vdW-DF3-opt1 gives Ba on a lattice site in body-centered cubic niobium (x_Ba = 6.25%) an electronic DOS in a window of about ±0.4 eV centered on the Fermi energy of 1.303 states/eV per atom.

r²SCAN+SOC gives an Ag substitutional on Mg in BaSrMgIn (#216) (1 in every 8 substituted) an electronic DOS in a window of about ±0.4 eV centered on the Fermi energy of 0.747 states/eV per atom.

r²SCAN-L predicts that alpha-Ta2C (P-3m1) has an electronic DOS in a window of about ±0.4 eV centered on the Fermi energy of 0.264 states/eV per atom.

DFT (r2SCAN) predicts that Ti4Ir2Co4NiPtAl4 (#121) (remark: doubtful: the average over energy may be far from the value at the Fermi level itself, and can even change the other way) has an electronic DOS in a window of about ±0.4 eV centered on the Fermi energy of 0.331 states/eV per atom and a DOS spin polarization near EF of 71.05 %.

BLYP gives NiAuSn4 (#123) an electronic DOS in a window of about ±0.4 eV centered on the Fermi energy of 0.565 states/eV per atom.

DFT-PBEsol predicts that a Ga substitutional on Si in Co3Al3Si (#166) (1 in every 4 substituted) has an electronic DOS in a window of about ±0.4 eV centered on the Fermi energy of 0.551 states/eV per atom, a DOS spin polarization near EF of 0.45 % and a maximum atom-resolved spin moment of 0.337 μB.

DFT (LDA) predicts that an Au substitutional on vanadium in MgV2O4 (#141) (1 in every 8 substituted) has an electronic DOS in a window of about ±0.4 eV centered on the Fermi energy of 0.694 states/eV per atom, a DOS spin polarization near EF of -0.07 %, a cell spin magnetic moment of 0.903 μB and a maximum atom-resolved spin moment of 1.436 μB.

DFT (r2SCAN) gives a neutral vacancy on the Mg sublattice in MgScHfFe (#99) (32 atoms/cell) an electronic DOS in a window of about ±0.4 eV centered on the Fermi energy of 0.662 states/eV per atom, a DOS spin polarization near EF of 13.19 %, a cell spin magnetic moment of 5.643 μB and a maximum atom-resolved spin moment of 1.419 μB.